Task: estimate the r2SCAN meta-GGA result for HfTi5Ru6 (Immm).
Answer: Fermi-level DOS including spin-orbit effects 0.19 per eV per atom and atomisation energy per atom including spin-orbit effects 6.31 eV/atom

Q: What does r2SCAN meta-GGA give for MgPdPt3 (P2_1/m)?
A: The Fermi-level DOS including spin-orbit effects is 0.76 per eV per atom.

Q: What does r²SCAN+rVV10 give for HgH (mercury monohydride) (Fddd)?
A: The Fermi-level DOS including spin-orbit effects is 0.08 per eV per atom.

Task: estimate the r2SCAN meta-GGA result for Sr2Ir5Ga4 (Fmmm).
Answer: Fermi-level DOS including spin-orbit effects 0.60 per eV per atom